[PBEsol] KSrMgIn (F-43m): elastic constant C44 = 18.85 GPa, Drude plasma energy (mean over directions) = 3.916 eV, resistivity times mean free path, ρλ (mean over directions) = 16.24 10⁻¹⁶ Ω m², Poisson's ratio (Hill average) = 0.321
[MACE-MPA-0 (machine-learned potential)] Al4NiRh3 (P4/mmm): elastic constant C44 = 111.1 GPa, Poisson's ratio (Hill average) = 0.288, longitudinal speed of sound in a polycrystal = 6.522 km/s, transverse speed of sound in a polycrystal = 3.556 km/s, elastic Debye temperature = 499.9 K
[MACE-MPA-0 (machine-learned potential)] PtPbBiO6 (P312): elastic constant C44 = 33.58 GPa, Poisson's ratio (Hill average) = 0.234, longitudinal speed of sound in a polycrystal = 3.270 km/s, transverse speed of sound in a polycrystal = 1.928 km/s, elastic Debye temperature = 258.3 K
[PBEsol] MoTaC2 (P-6): elastic constant C44 = 123.1 GPa, Poisson's ratio (Hill average) = 0.309, longitudinal speed of sound in a polycrystal = 6.545 km/s, transverse speed of sound in a polycrystal = 3.443 km/s, elastic Debye temperature = 510.9 K
[MACE-MPA-0 (machine-learned potential)] La3MnSb (P4mm): elastic constant C44 = 25.28 GPa, Poisson's ratio (Hill average) = 0.315, longitudinal speed of sound in a polycrystal = 2.829 km/s, transverse speed of sound in a polycrystal = 1.470 km/s, elastic Debye temperature = 160.2 K
[PET-OMat-S (machine-learned potential)] KCaI3 (R-3): elastic constant C44 = 4.84 GPa, highest zone-centre vibration of the computed cell = 181.5 cm⁻¹, Poisson's ratio (Hill average) = 0.339, longitudinal speed of sound in a polycrystal = 2.327 km/s, transverse speed of sound in a polycrystal = 1.148 km/s, elastic Debye temperature = 106.5 K
[MACE-MPA-0 (machine-learned potential)] CuNa4RbO2Se (P4/mmm): elastic constant C44 = 9.76 GPa, Poisson's ratio (Hill average) = 0.293, longitudinal speed of sound in a polycrystal = 4.567 km/s, transverse speed of sound in a polycrystal = 2.471 km/s, elastic Debye temperature = 289.2 K
[SevenNet-l3i5 (machine-learned potential)] ordered Ge3.5Si2.5C (R3m): elastic constant C44 = 34.80 GPa, Poisson's ratio (Hill average) = 0.335, Vickers hardness (empirical estimate) = 4.656 GPa, longitudinal speed of sound in a polycrystal = 5.433 km/s, transverse speed of sound in a polycrystal = 2.708 km/s, elastic Debye temperature = 339.1 K
[SevenNet-l3i5 (machine-learned potential)] Mg4RhAu (P4/mmm) (remark: doubtful: it relaxed to a cell whose proportions differ from the given one's by over 8%): elastic constant C44 = 42.12 GPa, Poisson's ratio (Hill average) = 0.386, longitudinal speed of sound in a polycrystal = 3.974 km/s, transverse speed of sound in a polycrystal = 1.714 km/s, elastic Debye temperature = 220.3 K
[MACE-MPA-0 (machine-learned potential)] Al2Ga3P4Sb (R3m): elastic constant C44 = 33.49 GPa, Poisson's ratio (Hill average) = 0.297, Vickers hardness (empirical estimate) = 5.421 GPa, longitudinal speed of sound in a polycrystal = 5.723 km/s, transverse speed of sound in a polycrystal = 3.078 km/s, elastic Debye temperature = 363.5 K
[HSE12s] SnCuPdHf (F-43m): elastic constant C44 = 69.75 GPa, Poisson's ratio (Hill average) = 0.378
[PET-OMat-S+D3(BJ) (machine-learned potential)] ZnCaAsI (R-3m): elastic constant C44 = 12.30 GPa, Poisson's ratio (Hill average) = 0.251